Calculated properties

Calculations on the etch step (*Ge)Ge(OH)3 + H2O(g) + NH3(g) → *GeH + Ge(OH)4(g) + NH3(g) (H2O breaking the last Ge-Ge back bond, with NH3 as the proton's relay; once the site has reacted with 2 H2O) on Ge(110), with one H on each top Ge atom (1.36 nm² cell) with r2SCAN+rVV10 (remark: this method missed its lab check on barriers; may include the relief of strain in an etched pit) yield a reverse activation barrier measured from an intermediate state of 1.21 eV.

Calculations on an O atom (neighbours Ga at 1.82 Å (which has 4 O), Ga at 1.89 Å (5 O), Zn at 2.02 Å (4 O); 2.53 Å from the defect) at an O vacancy holding one H (charge +1; as H on metal; the missing O was bonded to 2 Ga and 1 Zn; nearest metals Ga at 1.8 Å, Ga at 2.2 Å, Zn at 2.4 Å, Ga at 2.9 Å and Ga at 3.1 Å) in amorphous Ga-Zn mixed oxide with a molar Ga-to-Zn ratio of 5:1 with LAK on r2SCAN geometries (remark: such values missed their lab check; a learned potential made the glass) yield a ¹⁷O quadrupolar coupling constant C_Q of 4.72 MHz and a η$_Q$ of 0.68.

Calculations on an O atom (bonded to 2 Ga and 1 Zn; 2.82 Å from the defect) at an O vacancy holding one H (charge +1; as H on metal; the missing O was bonded to 2 Ga and 2 Zn; nearest metals Zn at 1.9 Å, Ga at 1.9 Å, Zn at 2.4 Å, Ga at 2.4 Å and Zn at 3.4 Å) in amorphous Ga-Zn mixed oxide with a molar Ga-to-Zn ratio of 2:1 with DFT (r2SCAN) (remark: not checked against measurements; a learned potential made the glass; without the cell's charged background, about 0.2 eV higher per unit of positive charge; with the core hole its sign may differ) yield an initial-state O 1s core-level binding energy shift relative to the O average in the defect-free film of 0.00 eV and a defect-induced initial-state shift in the O 1s binding energy of the same atom of 0.01 eV.

Calculations on the reaction Ru(cod)(CO)3* → Ru(cod)(CO)2* + CO* on Ru(0001) precovered with 1.3 cod per nm² (1.59 nm² cell, cod: 1,5-cyclooctadiene) with harmonic transition-state theory on optB88-vdW//rev-vdW-DF2 (remark: the same calculation in rev-vdW-DF2 missed its lab check on clean surfaces' barriers; an adsorbed state may be short-lived; no saddle, as the path falls straight to the products; may be too fast, as any rise to the separated fragments isn't counted) yield a decadic logarithm of the forward rate coefficient in s⁻¹ at 200 °C of 13.0, a decadic logarithm of the forward rate coefficient in s⁻¹ at 300 °C of 13.1 and a decadic logarithm of the forward rate coefficient in s⁻¹ at 400 °C of 13.1.